DFT results

Mg3PAs in Pmm2
functional: PW91
remark: doubtful
electron effective mass m*: 0.18 mₑ

Ti3NiSi4 in Pm, uniaxial [001] strain of -0.75%
functional: PBEsol
density of states within about 0.2 eV of the Fermi energy: 0.534 states/eV per atom

Ba2ZrTiO6 in Pmm2, at 9 GPa
functional: optB86b-vdW
computed smallest valence-to-conduction band gap at the same k-point: 2.646 eV

NbRuRhCo in Pmmm, (001) plane strained biaxially by +4.5%, remaining dimensions unchanged
functional: PET-OMat-S (machine-learned potential)
E(ε) − E(0): 85.69 meV/atom
average in-plane normal stress (+ tensile, − compressive): 20.17 GPa

Mo4SSe7 in Pm, biaxially strained by +1.5% in the (001) plane
functional: rev-vdW-DF2
computed energy band gap: 0.70 eV

LiZnSb in P63mc
functional: HSE06@PBE
computed smallest valence-to-conduction band gap at the same k-point: 1.086 eV

FePt2Ni in P4/mmm, +1.5% shear, axes [100] and [001]
functional: PET-OMat-S (machine-learned potential)
E(ε) − E(0): 1.134 meV/atom
τ_shear: 1.766 GPa

Y3Mn2Tl4Ga5 in Immm
functional: PBE
mean atomic volume: 21.4 Å3/atom

W2MoO9 in P-3m1, uniaxial [0001] strain of +1.6%
functional: r2SCAN
remark: doubtful
directionally averaged hole effective mass (harmonic mean): 1.685 mₑ

FeNiSi2 in Pmn21, -4.5% biaxial strain in the (001) plane
functional: PBEsol
longest Si–X distance (X = first-shell neighbor): 2.491 angstrom
strain along the (001) plane normal: 4.248 %

MgSiNSb in P3m1, uniaxial [0001] strain of -2%
functional: RPBE
lowest ω_opt(Γ) (< 0 if imaginary): 116.2 cm-1

Ba2TeSeO6 in Pm
functional: SevenNet-l3i5 (machine-learned potential)
enthalpy of formation: -1.93 eV per atom

Sc3V3Tl2C2 in P-4m2
functional: PBEsol
density of states within about 0.2 eV of the Fermi energy: 0.588 states/eV per atom
electron spin polarization in an energy window around E_F: -10.05 %
max. atomic spin moment m_s: 0.946 μB

LuNaSSe in I4_1md, uniaxial [110] strain of +1%
functional: PBE+rVV10L
directionally averaged hole effective mass (harmonic mean): 0.515 mₑ

Sr2MnReBi4 in I-4m2
functional: PBE
remark: doubtful
total magnetic moment per atom: 0.33 μB per atom

SnZr3O8 in Amm2, on the lattice of CeZr3O8
functional: PBE
computed smallest valence-to-conduction band gap at the same k-point: 2.913 eV